Calculated properties

r²SCAN run on Sr4In2N (I41/amd), Va_N (q = 0) center, N-rich conditions finished: defect formation energy = 2.43 eV
r²SCAN run on Pd3Pt3Sn2Si (P-62m) finished: volume = 16.3 Å³/atom
HSE06 run on Zn2Ga2O5 (P63/mmc) finished: calculated band gap = 3.04 eV
r²SCAN+rVV10 run on NaYSnO4 (Pnma) finished: bulk modulus = 145 GPa
PBEsol run on (0001)-oriented Ni2In2Ga surface (P-3m1), non-spin-polarized finished: surface energy = 1.15 J/m2
RPBE run on Ta3In2C2 (P-3m1), (0001) surface, slab: large finished: adsorption energy of CO by RPBE = -0.01 eV
r²SCAN run on Ni5BeGe3 (P63/mcm), (0001) surface, no spin (remark: perhaps lowered by a distortion) finished: surface energy = 1.14 J/m2
r²SCAN run on (103)-oriented ScNiAl surface (Imma), non-spin-polarized finished: work function = 3.89 eV